We ran r2SCAN+rVV10 on the reaction CH2* → CH* + H* (decomposition of an adsorbed fragment; the group's H moves to a surface Si atom that is bonded to its site) bridging neighbouring atoms of two dimers in one row (Si and Si) on otherwise clean Si(001)-(2×1) surface (2.36 nm² surface cell) (remark: a state with two lone dangling bonds may have a lower, spin-polarized form) and found that its H-Si bond length of the newly formed bond in the product is 1.49 angstrom.